Calculated properties

At the DFT (r2SCAN) level, copper iron gold telluride (CuFe2AuTe4) in I-42m, No. 121 shows a volume of 26.8 A^3/atom. At the DFT (r2SCAN) level, Ba2ReO4 in I4/mmm shows a D_calc of 8.00 g/cc, an energy relative to competing phases of 36 meV per atom and a cohesive energy (E_coh) of 5.78 eV per atom. According to DFT (r2SCAN), NaLiSi3O7 in Pca2_1, No. 29 has a calculated band gap of 5.63 eV. At the DFT (r2SCAN) level, the Cs-Pd-Pb compound CsPdPb in P4_2/mmc, No. 131 shows a D_calc of 6.36 g/cc and a cohesive energy (E_coh) of 2.78 eV per atom. According to GW (G0W0 from r2SCAN), Rb2Ba(O2)2 in Ibam, No. 72 (start: r²SCAN) has a calculated band gap of 5.62 eV. At the DFT (r2SCAN) level, cesium manganese fluoride (CsMnF4) in Pbam, No. 55 shows a D_calc of 4.37 g/cc, an energy relative to competing phases of -5 meV per atom and a cohesive energy (E_coh) of 4.25 eV per atom. At the DD-r2SCANH level, CaCl2 in Fm-3m shows a difference between the lowest direct and fundamental band gaps (E_dir − Eg) in DD-r2SCANH of 0.00 eV. At the DFT (r2SCAN) level, the Pd-Au-Sn-Bi compound PdAuSn3Bi3 in R3m, No. 160 shows a magnetization M of 0.00 μB/atom. According to r2SCAN+U, cesium thallium vanadium fluoride (Cs2Tl2V3F13) in P4/mmm, No. 123 has a volume of 17.4 A^3/atom. At the DFT (r2SCAN) level, Sc4PtSi4 in C2/m shows a D_calc of 5.14 g/cc, an energy relative to competing phases of 49 meV per atom, a cohesive energy (E_coh) of 5.46 eV per atom and a total DOS at the Fermi energy of 0.57 per eV per atom. At the r2SCAN+U fit to orders, mean field level, TiVF6 in P21/c shows a Curie temperature TC in the mean-field approximation (energy-mapping method) of 74 K. According to hybrid DFT (HSE06), rubidium silver vanadium sulfide (RbAg2VS4) in Ama2, No. 40 has a calculated band gap of 1.90 eV.